Relaxed structures from a DFT study of the D022 Al3Ti(112) / 7 atomic planes of N-terminated rock-salt TiN(111) / D022 Al3Ti(112) junction

They can include metastable forms and reference structures, such as a clean host or a free molecule. Learned potentials proposed many of the starting structures, and made any amorphous part.

The stack (Al84N40Ti58), relaxed in r2SCAN under constraints:
182
Lattice="5.3337 0 0 0 15.1146 0 0 0 42" pbc="T T F"
Al 2.492 1.734 6.5
Al 5.157 1.734 6.5
Al 1.158 4.253 6.5
Ti 3.825 4.253 6.5
Al 2.492 6.772 6.5
Al 5.157 6.772 6.5
Al 1.158 9.291 6.5
Ti 3.825 9.291 6.5
Al 2.492 11.81 6.5
Al 5.157 11.81 6.5
Al 1.158 14.329 6.5
Ti 3.825 14.329 6.5
Ti 1.158 0.647 8.791
Al 3.825 0.647 8.791
Al 2.49 3.166 8.791
Al 5.159 3.166 8.791
Ti 1.158 5.685 8.791
Al 3.825 5.685 8.791
Al 2.49 8.205 8.791
Al 5.159 8.205 8.791
Ti 1.158 10.724 8.791
Al 3.825 10.724 8.791
Al 2.49 13.243 8.791
Al 5.159 13.243 8.791
Al 2.507 9.598 11.037
Al 1.17 12.166 11.039
Al 1.158 2.066 11.094
Ti 3.827 2.068 11.142
Al 2.501 4.58 11.083
Al 5.164 4.592 11.129
Al 1.165 7.103 11.095
Ti 3.836 7.102 11.128
Al 5.166 9.635 11.112
Ti 3.844 12.169 11.08
Al 2.511 14.654 11.063
Al 5.173 14.672 11.093
Al 2.516 11.081 13.146
Al 2.458 0.935 13.315
Al 2.498 6.09 13.314
Ti 1.195 13.496 13.346
Al 5.193 0.989 13.432
Ti 1.2 3.428 13.402
Ti 1.189 8.561 13.363
Al 5.202 11.099 13.396
Al 3.873 13.644 13.416
Al 3.859 3.582 13.467
Al 5.227 6.045 13.468
Al 3.857 8.604 13.458
Al 5.249 9.336 15.742
Al 5.239 12.686 15.749
Al 2.342 2.005 15.794
Al 5.28 3.422 15.812
Ti 2.373 4.92 15.812
Al 2.404 7.96 15.775
Ti 2.429 11.031 15.775
Al 2.376 14.103 15.778
N 3.43 3.427 16.748
N 3.439 9.47 16.707
N 3.428 12.596 16.711
N 3.151 0.477 16.767
N 3.229 6.505 16.814
N 0.648 11.028 16.751
N 0.739 2.038 16.92
N 0.705 4.908 16.883
N 0.777 8.084 16.924
N 0.746 13.972 16.914
Ti 1.477 0.447 18.048
Ti 4.229 1.948 18.027
Ti 4.306 5.026 18
Ti 4.211 7.932 18.023
Ti 4.36 11.019 18.041
Ti 4.232 14.073 18.035
Ti 1.498 6.503 18.052
Ti 1.623 9.555 18.113
Ti 1.622 12.512 18.123
Ti 1.616 3.473 18.188
N 5.101 0.447 19.231
N 5.13 6.5 19.248
N 2.475 14.061 19.244
N 2.475 1.937 19.271
N 5.125 3.468 19.266
N 2.486 4.993 19.264
N 2.494 7.999 19.254
N 5.152 9.522 19.254
N 2.523 11.034 19.258
N 5.147 12.541 19.257
Ti 3.375 0.448 20.404
Ti 3.4 6.466 20.43
Ti 0.699 8.019 20.404
Ti 0.688 1.932 20.458
Ti 3.373 3.458 20.522
Ti 0.672 5.011 20.497
Ti 3.384 9.545 20.468
Ti 0.697 11.029 20.522
Ti 3.369 12.537 20.472
Ti 0.703 14.054 20.454
N 1.549 0.443 21.668
N 4.253 1.955 21.672
N 1.578 3.478 21.672
N 4.276 4.977 21.679
N 1.586 6.484 21.662
N 4.28 8.009 21.66
N 1.597 9.54 21.655
N 4.305 11.03 21.695
N 1.596 12.53 21.682
N 4.259 14.05 21.669
Ti 2.456 8.003 22.738
Ti 2.449 1.922 22.812
Ti 2.449 14.08 22.803
Ti 5.046 0.458 22.884
Ti 5.195 3.545 22.903
Ti 2.574 4.974 22.874
Ti 5.1 6.45 22.926
Ti 5.177 9.529 22.899
Ti 2.595 11.03 22.878
Ti 5.173 12.518 22.891
N 3.295 3.393 24.002
N 3.367 6.568 24.043
N 3.333 9.439 24.007
N 3.326 12.62 24.012
N 0.843 4.971 24.113
N 3.423 0.448 24.175
N 0.632 2.007 24.218
N 0.642 8.049 24.177
N 0.921 11 24.159
N 0.644 13.995 24.215
Ti 1.699 6.556 25.115
Al 4.126 8.054 25.114
Al 1.73 9.471 25.132
Al 1.695 12.488 25.147
Ti 1.642 0.447 25.152
Al 4.155 2.14 25.184
Al 1.669 3.515 25.151
Al 4.167 13.905 25.177
Al 4.203 0.372 27.53
Al 0.215 2.865 27.468
Al 4.177 5.425 27.458
Al 0.211 7.888 27.459
Ti 2.871 8.043 27.524
Al 4.212 10.481 27.493
Al 0.199 12.941 27.51
Ti 2.882 2.909 27.563
Al 1.573 5.38 27.61
Al 1.613 10.535 27.612
Ti 2.877 13.089 27.579
Al 1.556 0.388 27.78
Al 4.239 1.835 29.814
Ti 0.235 4.367 29.797
Al 2.906 4.367 29.831
Al 1.571 6.89 29.842
Al 4.241 6.878 29.796
Ti 0.245 9.402 29.784
Al 2.914 9.404 29.832
Al 4.232 11.912 29.832
Ti 0.227 14.416 29.846
Al 1.564 1.871 29.889
Al 1.561 11.931 29.863
Al 2.901 14.418 29.886
Al 0.246 0.745 32.135
Ti 2.913 0.745 32.135
Al 1.581 3.264 32.135
Al 4.245 3.264 32.135
Al 0.246 5.784 32.135
Ti 2.913 5.784 32.135
Al 1.581 8.303 32.135
Al 4.245 8.303 32.135
Al 0.246 10.822 32.135
Ti 2.913 10.822 32.135
Al 1.581 13.341 32.135
Al 4.245 13.341 32.135
Ti 0.246 2.178 34.426
Al 2.913 2.178 34.426
Al 1.579 4.697 34.426
Al 4.247 4.697 34.426
Ti 0.246 7.216 34.426
Al 2.913 7.216 34.426
Al 1.579 9.735 34.426
Al 4.247 9.735 34.426
Ti 0.246 12.254 34.426
Al 2.913 12.254 34.426
Al 1.579 14.774 34.426
Al 4.247 14.774 34.426

The stack (Al84N40Ti58), relaxed in r2SCAN under constraints:
182
Lattice="5.3337 0 0 0 15.1146 0 0 0 42" pbc="T T F"
Al 2.523 2.111 6.5
Al 5.188 2.111 6.5
Al 1.189 4.63 6.5
Ti 3.856 4.63 6.5
Al 2.523 7.149 6.5
Al 5.188 7.149 6.5
Al 1.189 9.668 6.5
Ti 3.856 9.668 6.5
Al 2.523 12.187 6.5
Al 5.188 12.187 6.5
Al 1.189 14.706 6.5
Ti 3.856 14.706 6.5
Ti 1.189 1.024 8.791
Al 3.856 1.024 8.791
Al 2.521 3.543 8.791
Al 5.19 3.543 8.791
Ti 1.189 6.062 8.791
Al 3.856 6.062 8.791
Al 2.521 8.581 8.791
Al 5.19 8.581 8.791
Ti 1.189 11.101 8.791
Al 3.856 11.101 8.791
Al 2.521 13.62 8.791
Al 5.19 13.62 8.791
Al 2.523 9.984 11.046
Al 1.193 12.551 11.047
Al 1.197 2.453 11.088
Ti 3.871 2.46 11.112
Al 2.53 4.965 11.091
Al 5.191 4.97 11.109
Al 1.179 7.484 11.091
Ti 3.85 7.48 11.141
Al 5.183 10.008 11.108
Ti 3.868 12.54 11.096
Al 2.538 15.033 11.065
Al 5.199 15.06 11.111
Al 2.538 11.476 13.169
Al 2.51 1.361 13.254
Al 2.471 6.444 13.35
Ti 1.191 3.848 13.404
Al 5.214 6.434 13.416
Ti 1.192 8.925 13.374
Al 5.23 11.454 13.386
Ti 1.195 13.888 13.362
Al 5.228 1.379 13.482
Al 3.852 3.929 13.46
Al 3.85 8.981 13.459
Al 3.872 14.047 13.451
Ti 2.279 2.106 15.843
Al 5.21 3.601 15.814
Al 2.265 5.028 15.787
Al 2.297 8.046 15.782
Al 5.212 9.448 15.755
Ti 2.337 11.011 15.762
Al 5.121 12.805 15.773
Al 2.351 14.164 15.806
N 3.348 3.594 16.75
N 3.371 9.529 16.732
N 3.341 12.652 16.721
N 3.135 0.525 16.827
N 3.077 6.544 16.766
N 0.566 11.116 16.761
N 0.607 2.117 16.895
N 0.653 4.989 16.935
N 0.677 8.156 16.936
N 0.688 14.045 16.92
Ti 4.212 2.004 18.014
Ti 4.163 5.083 18.018
Ti 4.163 8.079 18.05
Ti 4.112 14.216 18.042
Ti 1.402 0.52 18.064
Ti 1.405 6.577 18.062
Ti 1.551 9.632 18.124
Ti 4.273 11.099 18.051
Ti 1.533 12.587 18.128
Ti 1.526 3.553 18.206
N 5.036 6.57 19.241
N 5.026 0.519 19.261
N 2.386 2.026 19.279
N 5.038 3.558 19.276
N 2.403 5.083 19.275
N 2.406 8.07 19.258
N 5.068 9.603 19.266
N 2.44 11.115 19.267
N 5.067 12.62 19.267
N 2.394 14.131 19.262
Ti 3.279 0.531 20.423
Ti 3.325 6.544 20.433
Ti 0.61 8.101 20.433
Ti 0.628 14.138 20.444
Ti 0.564 2.002 20.495
Ti 3.286 3.553 20.524
Ti 0.614 5.085 20.495
Ti 3.284 9.617 20.47
Ti 0.612 11.095 20.533
Ti 3.302 12.61 20.492
N 1.466 0.523 21.676
N 4.163 2.037 21.688
N 1.492 3.55 21.683
N 4.192 5.059 21.685
N 1.499 6.565 21.677
N 4.191 8.087 21.673
N 1.517 9.62 21.675
N 4.219 11.108 21.706
N 1.505 12.608 21.685
N 4.177 14.13 21.679
Ti 2.378 8.081 22.738
Ti 2.392 2.014 22.8
Ti 2.347 14.154 22.823
Ti 4.982 0.519 22.899
Ti 5.105 3.64 22.91
Ti 2.475 5.064 22.893
Ti 4.998 6.521 22.942
Ti 5.091 9.619 22.907
Ti 2.511 11.111 22.893
Ti 5.086 12.613 22.911
N 3.205 3.472 24.014
N 3.249 9.52 24.014
N 3.239 12.696 24.022
N 0.747 5.054 24.126
N 3.28 6.653 24.06
N 3.335 0.532 24.184
N 0.545 2.08 24.234
N 0.556 8.128 24.185
N 0.835 11.078 24.175
N 0.551 14.071 24.228
Ti 1.61 6.639 25.127
Al 4.036 8.141 25.125
Al 1.644 9.548 25.144
Ti 1.556 0.503 25.164
Al 4.071 2.223 25.196
Al 1.566 3.589 25.156
Al 1.61 12.566 25.168
Al 4.062 13.991 25.193
Al 4.082 0.515 27.545
Al 0.1 3.019 27.481
Al 4.057 5.571 27.47
Al 0.098 8.032 27.472
Ti 2.758 8.184 27.531
Al 4.09 10.629 27.509
Al 0.082 13.09 27.525
Ti 2.769 3.054 27.576
Al 1.453 5.523 27.636
Al 1.495 10.677 27.616
Ti 2.758 13.234 27.592
Al 1.433 0.537 27.79
Al 4.116 1.984 29.827
Ti 0.112 4.518 29.814
Al 2.783 4.515 29.847
Al 4.118 7.027 29.808
Ti 0.122 9.553 29.794
Al 2.791 9.553 29.844
Al 4.109 12.063 29.846
Al 1.441 2.021 29.901
Al 1.448 7.041 29.857
Al 1.437 12.079 29.875
Ti 0.103 14.566 29.86
Al 2.776 14.568 29.9
Al 0.118 0.9 32.149
Ti 2.785 0.9 32.149
Al 1.452 3.419 32.149
Al 4.117 3.419 32.149
Al 0.118 5.938 32.149
Ti 2.785 5.938 32.149
Al 1.452 8.457 32.149
Al 4.117 8.457 32.149
Al 0.118 10.976 32.149
Ti 2.785 10.976 32.149
Al 1.452 13.496 32.149
Al 4.117 13.496 32.149
Ti 0.118 2.333 34.44
Al 2.785 2.333 34.44
Al 1.45 4.852 34.44
Al 4.119 4.852 34.44
Ti 0.118 7.371 34.44
Al 2.785 7.371 34.44
Al 1.45 9.89 34.44
Al 4.119 9.89 34.44
Ti 0.118 12.409 34.44
Al 2.785 12.409 34.44
Al 1.45 14.928 34.44
Al 4.119 14.928 34.44

The stack (Al84N40Ti58), relaxed in r2SCAN under constraints:
182
Lattice="5.3337 0 0 0 15.1146 0 0 0 42" pbc="T T F"
Al 1.334 0.394 6.5
Al 3.999 0.394 6.5
Al 0 2.913 6.5
Ti 2.667 2.913 6.5
Al 1.334 5.432 6.5
Al 3.999 5.432 6.5
Al 0 7.951 6.5
Ti 2.667 7.951 6.5
Al 1.334 10.47 6.5
Al 3.999 10.47 6.5
Al 0 12.989 6.5
Ti 2.667 12.989 6.5
Al 1.332 1.827 8.791
Al 4.001 1.827 8.791
Ti 0 4.346 8.791
Al 2.667 4.346 8.791
Al 1.332 6.865 8.791
Al 4.001 6.865 8.791
Ti 0 9.384 8.791
Al 2.667 9.384 8.791
Al 1.332 11.903 8.791
Al 4.001 11.903 8.791
Ti 0 14.422 8.791
Al 2.667 14.422 8.791
Al 0.002 10.823 11.043
Al 0.01 0.735 11.102
Ti 2.676 0.738 11.146
Al 3.991 3.24 11.074
Al 1.33 3.269 11.132
Ti 2.657 5.771 11.102
Al 5.329 5.777 11.079
Al 1.329 8.297 11.099
Al 3.984 8.268 11.057
Ti 2.665 10.829 11.097
Al 1.336 13.344 11.09
Al 3.998 13.328 11.062
Al 4.016 9.741 13.222
Al 3.993 4.757 13.26
Ti 5.308 12.187 13.31
Ti 5.284 2.137 13.392
Al 2.623 7.245 13.439
Ti 5.301 7.218 13.352
Al 1.329 9.778 13.36
Al 2.631 12.32 13.393
Al 4.032 14.739 13.37
Al 1.299 14.793 13.427
Al 2.622 2.261 13.476
Al 1.269 4.727 13.47
Al 1.128 11.443 15.728
Al 4.056 0.89 15.782
Al 1.133 2.274 15.823
Ti 4.03 3.797 15.808
Al 3.98 6.836 15.791
Al 1.174 8.255 15.758
Al 3.888 9.888 15.778
Ti 3.962 12.965 15.815
N 2.966 2.306 16.745
N 2.978 8.382 16.691
N 0.306 9.872 16.72
N 2.946 11.369 16.711
N 3.151 5.379 16.807
N 3.15 14.51 16.811
N 0.307 0.905 16.933
N 0.356 3.77 16.881
N 0.292 6.967 16.91
N 0.322 12.841 16.863
Ti 2.187 0.75 18.018
Ti 2.093 3.919 17.997
Ti 2.142 6.752 18.016
Ti 2.038 12.958 18.003
Ti 4.873 5.361 18.053
Ti 2.119 9.948 18.104
Ti 4.735 11.43 18.136
Ti 4.87 14.438 18.053
Ti 4.814 2.344 18.21
Ti 4.803 8.378 18.174
N 1.228 8.391 19.235
N 3.886 12.932 19.246
N 3.904 0.818 19.273
N 1.265 2.343 19.262
N 3.905 3.87 19.269
N 1.262 5.373 19.272
N 3.89 6.882 19.255
N 3.862 9.892 19.26
N 1.218 11.422 19.252
N 1.261 14.449 19.264
Ti 0.303 9.928 20.441
Ti 0.334 0.839 20.454
Ti 2.976 2.339 20.467
Ti 0.4 3.869 20.488
Ti 3.039 5.365 20.454
Ti 0.34 6.889 20.481
Ti 2.938 8.404 20.454
Ti 3.005 11.405 20.463
Ti 0.368 12.917 20.491
Ti 3.029 14.452 20.464
N 2.123 0.829 21.674
N 4.834 2.353 21.666
N 2.135 3.877 21.683
N 4.796 5.38 21.681
N 2.097 6.874 21.678
N 4.784 8.382 21.665
N 2.081 9.917 21.672
N 4.772 11.455 21.67
N 2.085 12.934 21.696
N 4.795 14.424 21.682
Ti 3.954 0.863 22.825
Ti 3.907 3.841 22.791
Ti 3.924 9.904 22.756
Ti 1.305 2.339 22.892
Ti 1.19 5.458 22.907
Ti 3.818 6.891 22.881
Ti 1.283 8.366 22.934
Ti 1.2 11.413 22.897
Ti 3.787 12.934 22.887
Ti 1.211 14.466 22.897
N 3.087 5.301 24.006
N 3.04 11.351 24.006
N 3.056 14.518 24.015
N 0.208 6.883 24.112
N 3.004 8.476 24.055
N 0.414 0.778 24.22
N 2.963 2.363 24.177
N 0.413 3.912 24.226
N 0.398 9.959 24.18
N 0.118 12.904 24.167
Al 4.728 5.423 25.146
Ti 4.68 8.472 25.123
Al 2.259 9.97 25.123
Al 4.645 11.384 25.143
Al 2.245 0.709 25.189
Ti 4.751 2.314 25.154
Al 2.219 4.052 25.189
Al 4.679 14.388 25.166
Al 2.201 2.387 27.536
Al 0.853 4.902 27.471
Al 2.225 7.447 27.457
Al 0.85 9.911 27.462
Ti 3.525 10.057 27.528
Al 2.197 12.507 27.502
Al 0.871 14.972 27.517
Ti 3.515 4.929 27.568
Al 4.829 7.402 27.64
Al 4.79 12.549 27.609
Ti 3.531 15.107 27.583
Al 4.851 2.416 27.78
Al 2.164 3.861 29.819
Ti 0.835 6.396 29.809
Al 3.497 6.392 29.842
Al 2.164 8.903 29.799
Ti 0.827 11.432 29.786
Al 3.492 11.431 29.838
Al 2.175 13.94 29.839
Ti 0.846 1.33 29.853
Al 3.506 1.332 29.891
Al 4.84 3.901 29.893
Al 4.833 8.922 29.852
Al 4.846 13.958 29.867
Al 2.163 0.263 32.141
Al 4.828 0.263 32.141
Al 0.829 2.782 32.141
Ti 3.496 2.782 32.141
Al 2.163 5.301 32.141
Al 4.828 5.301 32.141
Al 0.829 7.82 32.141
Ti 3.496 7.82 32.141
Al 2.163 10.339 32.141
Al 4.828 10.339 32.141
Al 0.829 12.858 32.141
Ti 3.496 12.858 32.141
Al 2.161 1.696 34.432
Al 4.83 1.696 34.432
Ti 0.829 4.215 34.432
Al 3.496 4.215 34.432
Al 2.161 6.734 34.432
Al 4.83 6.734 34.432
Ti 0.829 9.253 34.432
Al 3.496 9.253 34.432
Al 2.161 11.772 34.432
Al 4.83 11.772 34.432
Ti 0.829 14.291 34.432
Al 3.496 14.291 34.432

The stack (Al84N40Ti58), relaxed in r2SCAN under constraints:
182
Lattice="5.3337 0 0 0 15.1146 0 0 0 42" pbc="T T F"
Al 1.334 0.394 6.5
Al 3.999 0.394 6.5
Al 0 2.913 6.5
Ti 2.667 2.913 6.5
Al 1.334 5.432 6.5
Al 3.999 5.432 6.5
Al 0 7.951 6.5
Ti 2.667 7.951 6.5
Al 1.334 10.47 6.5
Al 3.999 10.47 6.5
Al 0 12.989 6.5
Ti 2.667 12.989 6.5
Al 1.332 1.827 8.791
Al 4.001 1.827 8.791
Ti 0 4.346 8.791
Al 2.667 4.346 8.791
Al 1.332 6.865 8.791
Al 4.001 6.865 8.791
Ti 0 9.384 8.791
Al 2.667 9.384 8.791
Al 1.332 11.903 8.791
Al 4.001 11.903 8.791
Ti 0 14.422 8.791
Al 2.667 14.422 8.791
Al 0.006 10.82 11.044
Al 0.014 0.729 11.102
Ti 2.68 0.733 11.147
Al 3.995 3.235 11.073
Al 1.334 3.265 11.135
Ti 2.661 5.765 11.106
Al 5.332 5.773 11.08
Al 1.334 8.293 11.101
Al 3.988 8.263 11.056
Ti 2.669 10.823 11.097
Al 1.341 13.339 11.091
Al 4.001 13.323 11.062
Al 4.02 9.733 13.218
Al 4 4.747 13.264
Ti 5.315 12.177 13.315
Ti 5.295 2.126 13.393
Al 2.632 7.234 13.446
Ti 5.309 7.211 13.353
Al 1.334 9.768 13.36
Al 2.638 12.309 13.397
Al 4.039 14.727 13.367
Al 1.306 14.784 13.427
Al 2.633 2.252 13.478
Al 1.273 4.718 13.477
Al 1.146 11.42 15.729
Al 4.083 0.855 15.778
Al 1.155 2.245 15.821
Ti 4.056 3.767 15.808
Al 4.007 6.805 15.797
Al 1.193 8.22 15.761
Al 3.914 9.852 15.775
Ti 3.986 12.928 15.816
N 2.997 2.273 16.749
N 3 8.345 16.694
N 0.329 9.839 16.722
N 2.969 11.335 16.708
N 3.18 5.348 16.818
N 3.191 14.479 16.819
N 0.335 0.874 16.931
N 0.388 3.744 16.879
N 0.321 6.931 16.918
N 0.347 12.814 16.874
Ti 2.222 0.739 18.021
Ti 2.101 3.862 18.007
Ti 2.169 6.727 18.025
Ti 2.091 12.913 18.012
Ti 4.904 5.321 18.058
Ti 2.151 9.924 18.097
Ti 4.751 11.393 18.129
Ti 4.921 14.419 18.054
Ti 4.804 2.32 18.181
Ti 4.829 8.352 18.18
N 1.254 8.357 19.237
N 3.94 0.778 19.275
N 1.3 2.312 19.266
N 3.937 3.842 19.271
N 1.287 5.348 19.267
N 3.924 6.855 19.251
N 3.882 9.867 19.271
N 1.249 11.393 19.258
N 3.917 12.903 19.25
N 1.286 14.418 19.262
Ti 0.376 0.825 20.447
Ti 3.055 5.347 20.437
Ti 0.341 9.895 20.432
Ti 3.032 14.416 20.448
Ti 3.071 2.304 20.508
Ti 0.447 3.835 20.488
Ti 0.357 6.852 20.504
Ti 2.965 8.364 20.453
Ti 3.036 11.374 20.493
Ti 0.38 12.898 20.492
N 2.162 0.806 21.683
N 4.864 2.332 21.669
N 2.157 3.842 21.703
N 4.821 5.344 21.689
N 2.125 6.852 21.673
N 4.808 8.357 21.669
N 2.111 9.887 21.674
N 4.805 11.422 21.666
N 2.125 12.895 21.678
N 4.828 14.412 21.69
Ti 3.994 0.806 22.812
Ti 1.26 2.276 22.843
Ti 3.916 3.848 22.76
Ti 3.941 9.879 22.759
Ti 1.243 5.472 22.916
Ti 3.842 6.878 22.884
Ti 1.31 8.337 22.933
Ti 1.19 11.461 22.919
Ti 3.824 12.895 22.887
Ti 1.32 14.4 22.928
N 3.092 5.268 24.022
N 3.077 11.325 24.009
N 0.232 6.852 24.123
N 3.023 8.455 24.061
N 0.221 12.834 24.121
N 3.064 14.5 24.066
N 0.442 0.864 24.233
N 3.082 2.36 24.218
N 0.412 3.855 24.246
N 0.415 9.926 24.191
Al 4.738 5.395 25.144
Ti 4.689 8.434 25.132
Al 2.257 9.954 25.119
Ti 4.759 14.386 25.123
Al 2.265 0.778 25.211
Al 4.831 2.35 25.165
Al 2.22 3.979 25.179
Al 4.662 11.344 25.162
Al 0.781 4.958 27.494
Al 2.14 7.476 27.464
Al 0.779 9.941 27.463
Ti 3.451 10.068 27.548
Al 2.106 12.524 27.513
Al 0.774 14.999 27.544
Ti 3.43 0.016 27.625
Al 2.078 2.426 27.58
Ti 3.438 4.981 27.587
Al 4.706 12.582 27.574
Al 4.726 2.459 27.721
Al 4.746 7.445 27.674
Ti 0.744 1.371 29.843
Al 2.078 3.902 29.84
Ti 0.751 6.43 29.833
Al 2.079 8.929 29.805
Ti 0.732 11.461 29.793
Al 3.398 11.465 29.839
Al 2.071 13.97 29.849
Al 3.406 1.375 29.896
Al 4.758 3.931 29.884
Al 3.414 6.422 29.86
Al 4.751 8.959 29.867
Al 4.744 13.986 29.878
Al 2.08 0.292 32.149
Al 4.745 0.292 32.149
Al 0.746 2.811 32.149
Ti 3.413 2.811 32.149
Al 2.08 5.33 32.149
Al 4.745 5.33 32.149
Al 0.746 7.849 32.149
Ti 3.413 7.849 32.149
Al 2.08 10.369 32.149
Al 4.745 10.369 32.149
Al 0.746 12.888 32.149
Ti 3.413 12.888 32.149
Al 2.078 1.725 34.44
Al 4.747 1.725 34.44
Ti 0.746 4.244 34.44
Al 3.413 4.244 34.44
Al 2.078 6.763 34.44
Al 4.747 6.763 34.44
Ti 0.746 9.282 34.44
Al 3.413 9.282 34.44
Al 2.078 11.801 34.44
Al 4.747 11.801 34.44
Ti 0.746 14.32 34.44
Al 3.413 14.32 34.44

The stack (Al84N40Ti58), relaxed in r2SCAN under constraints:
182
Lattice="5.3337 0 0 0 15.1146 0 0 0 42" pbc="T T F"
Al 1.005 0.562 6.5
Ti 3.672 0.562 6.5
Al 2.34 3.081 6.5
Al 5.005 3.081 6.5
Al 1.005 5.6 6.5
Ti 3.672 5.6 6.5
Al 2.34 8.119 6.5
Al 5.005 8.119 6.5
Al 1.005 10.638 6.5
Ti 3.672 10.638 6.5
Al 2.34 13.157 6.5
Al 5.005 13.157 6.5
Ti 1.005 1.994 8.791
Al 3.672 1.994 8.791
Al 2.338 4.513 8.791
Al 5.007 4.513 8.791
Ti 1.005 7.033 8.791
Al 3.672 7.033 8.791
Al 2.338 9.552 8.791
Al 5.007 9.552 8.791
Ti 1.005 12.071 8.791
Al 3.672 12.071 8.791
Al 2.338 14.59 8.791
Al 5.007 14.59 8.791
Al 2.348 0.893 11.074
Al 5.006 0.909 11.12
Al 1.003 3.414 11.088
Ti 3.673 3.41 11.118
Al 2.343 5.919 11.075
Al 4.999 5.937 11.097
Al 0.999 8.474 11.063
Ti 3.67 8.471 11.116
Al 2.349 10.963 11.064
Al 5.01 10.993 11.102
Al 1.006 13.495 11.069
Ti 3.68 13.509 11.11
Al 2.306 12.404 13.249
Al 2.32 2.381 13.306
Al 2.314 7.394 13.254
Ti 1.014 14.882 13.35
Ti 1.017 4.847 13.364
Al 3.69 4.88 13.449
Al 5.007 7.408 13.364
Ti 1.018 9.848 13.355
Al 3.7 9.992 13.429
Al 5.044 2.344 13.457
Al 5.03 12.443 13.483
Al 3.657 14.97 13.472
Ti 2.253 1.178 15.794
Al 2.28 4.211 15.792
Al 5.125 5.613 15.778
Al 2.386 7.195 15.817
Al 5.105 8.83 15.782
Al 2.287 10.255 15.799
Ti 2.225 13.305 15.804
Al 5.164 14.801 15.771
N 3.317 5.732 16.721
N 0.619 7.226 16.738
N 3.29 8.719 16.724
N 3.312 14.784 16.737
N 3.117 2.75 16.822
N 3.102 11.721 16.817
N 0.594 1.131 16.887
N 0.644 4.318 16.944
N 0.634 10.139 16.92
N 0.58 13.337 16.883
Ti 4.157 1.222 17.982
Ti 4.099 4.096 18.049
Ti 4.116 10.332 18.034
Ti 4.162 13.248 17.963
Ti 1.383 2.714 18.057
Ti 1.375 11.742 18.056
Ti 1.419 5.728 18.222
Ti 4.185 7.242 18.152
Ti 1.487 8.72 18.18
Ti 1.502 14.794 18.165
N 4.983 11.759 19.234
N 2.345 13.254 19.237
N 5.009 14.79 19.247
N 2.367 1.212 19.263
N 5 2.708 19.269
N 2.376 4.213 19.28
N 5.036 5.709 19.3
N 2.389 7.218 19.302
N 5.023 8.728 19.275
N 2.364 10.239 19.261
Ti 0.555 10.247 20.444
Ti 3.228 11.792 20.433
Ti 0.559 1.197 20.46
Ti 3.243 2.676 20.477
Ti 0.615 4.214 20.5
Ti 3.323 5.744 20.483
Ti 3.271 8.718 20.508
Ti 0.533 13.24 20.459
Ti 3.243 14.755 20.473
Ti 0.613 7.24 20.57
N 4.125 13.261 21.645
N 4.131 1.183 21.676
N 1.468 2.679 21.679
N 4.134 4.198 21.715
N 1.474 5.712 21.734
N 4.155 7.238 21.723
N 1.479 8.738 21.724
N 4.14 10.246 21.7
N 1.46 11.767 21.662
N 1.472 14.79 21.656
Ti 5.037 14.784 22.744
Ti 2.355 10.234 22.778
Ti 5.005 11.78 22.771
Ti 2.385 13.27 22.776
Ti 2.375 1.273 22.875
Ti 5.097 2.731 22.905
Ti 2.433 7.154 22.948
Ti 5.036 8.647 22.935
Ti 2.253 4.147 22.962
Ti 4.901 5.742 22.973
N 0.525 1.05 24.063
N 3.336 2.621 24.063
N 0.501 4.244 24.133
N 0.68 7.276 24.139
N 3.249 11.789 24.112
N 3.173 5.64 24.159
N 3.193 8.899 24.151
N 0.578 10.269 24.237
N 0.604 13.253 24.195
N 3.246 14.764 24.203
Al 1.526 11.746 25.137
Al 1.443 14.838 25.09
Al 4.199 1.198 25.152
Ti 4.072 4.121 25.189
Ti 1.406 5.712 25.18
Al 1.521 8.705 25.182
Al 4.102 10.301 25.167
Al 4.174 13.276 25.162
Al 1.041 2.226 27.331
Ti 3.721 7.096 27.461
Al 1.07 7.225 27.506
Al 2.384 9.725 27.534
Ti 3.639 12.14 27.534
Al 2.384 14.802 27.546
Al 5.001 14.774 27.475
Al 2.502 4.617 27.552
Al 5.143 4.723 27.595
Al 5.035 9.663 27.594
Al 0.962 12.328 27.594
Ti 3.731 2.118 27.657
Ti 0.999 0.714 29.762
Al 2.366 3.206 29.835
Al 5.047 3.216 29.836
Ti 1.073 5.72 29.83
Al 3.735 5.724 29.813
Al 2.373 8.23 29.799
Al 5.035 8.22 29.829
Ti 1.018 10.748 29.791
Al 3.688 10.769 29.827
Al 2.333 13.284 29.815
Al 4.998 13.293 29.819
Al 3.672 0.696 29.854
Al 2.359 1.78 32.116
Al 5.023 1.78 32.116
Al 1.024 4.299 32.116
Ti 3.691 4.299 32.116
Al 2.359 6.818 32.116
Al 5.023 6.818 32.116
Al 1.024 9.337 32.116
Ti 3.691 9.337 32.116
Al 2.359 11.856 32.116
Al 5.023 11.856 32.116
Al 1.024 14.376 32.116
Ti 3.691 14.376 32.116
Al 2.357 0.347 34.407
Al 5.025 0.347 34.407
Ti 1.024 2.866 34.407
Al 3.691 2.866 34.407
Al 2.357 5.386 34.407
Al 5.025 5.386 34.407
Ti 1.024 7.905 34.407
Al 3.691 7.905 34.407
Al 2.357 10.424 34.407
Al 5.025 10.424 34.407
Ti 1.024 12.943 34.407
Al 3.691 12.943 34.407
